Simulation summary

r2SCAN+rVV10 run on GaZn2O2N (Cmc21), (100) surface plane finished: ionization potential (IP) = 5.78 eV
DFT (r2SCAN) run on In2TeS4 (I4/m), (100) surface plane finished: ionization potential (IP) = 6.31 eV
r2SCAN+rVV10 run on lithium metavanadate (P21/c), (011) surface plane finished: ionization potential (IP) = 8.54 eV
r2SCAN+rVV10 run on BiCsTe2 (R-3m), (10-14) surface plane finished: ionization potential (IP) = 4.46 eV
DFT (r2SCAN) run on ordered Cd0.8Zn0.2Se (R3m), (11-20) surface plane finished: ionization potential (IP) = 5.95 eV
DFT (r2SCAN) run on yttrium fluoroselenide (Cmcm), (010) surface plane finished: ionization potential (IP) = 5.36 eV
DFT (r2SCAN) run on Ti2SrO5 (Cmcm), (010) surface plane finished: ionization potential (IP) = 6.13 eV
r2SCAN+rVV10 run on potassium bismuth sulfide (R-3m), (10-14) surface plane finished: ionization potential (IP) = 4.76 eV
DFT (r2SCAN) run on ordered ZnTe0.25Se0.5S0.25 (I-42m), (102) surface plane finished: ionization potential (IP) = 5.86 eV
DFT (r2SCAN) run on Ba2O (P4/nmm), (001) surface plane finished: ionization potential (IP) = 2.12 eV
DFT (r2SCAN) run on BaAsF10B (Pnma), (100) surface plane finished: ionization potential (IP) = 10.26 eV
DFT (r2SCAN) run on RuTiBiO6 (P312), (0001) surface plane finished: ionization potential (IP) = 5.07 eV
r2SCAN+rVV10 run on ThTl2Se3 (P21/m), (001) surface plane finished: ionization potential (IP) = 4.91 eV
r2SCAN+rVV10 run on Mg2SeS (R3m), (11-20) surface finished: ionization potential (IP) = 6.45 eV
r2SCAN+rVV10 run on Zn2CdTe3 (Imm2), (100) surface plane finished: ionization potential (IP) = 5.44 eV
r2SCAN+rVV10 run on NbK3Te4 (I-43m), (100) surface plane finished: ionization potential (IP) = 5.28 eV
r2SCAN+rVV10 run on ZnLiCsTe2 (I-4m2), (001) surface plane finished: ionization potential (IP) = 2.53 eV
r2SCAN+rVV10 run on ordered Ge0.75Si0.25 (P-4m2), (110) surface plane finished: ionization potential (IP) = 4.85 eV
DFT (r2SCAN) run on cubic Y2O3 (Ia-3), (111) surface finished: ionization potential (IP) = 5.65 eV
DFT (r2SCAN) run on GaLaOS2 (Pbcm), (111) surface plane finished: ionization potential (IP) = 5.82 eV
DFT (r2SCAN) run on BaB4O7 (Pnma), (101) surface finished: ionization potential (IP) = 6.31 eV
DFT (r2SCAN) run on chalcopyrite Ga0.5Al0.5P, (102) surface plane finished: ionization potential (IP) = 5.77 eV
DFT (r2SCAN) run on MoAlO3 (P21/m), (001) surface plane finished: ionization potential (IP) = 4.44 eV
DFT (r2SCAN) run on GaSiO3 (I41/a), (110) surface finished: ionization potential (IP) = 5.86 eV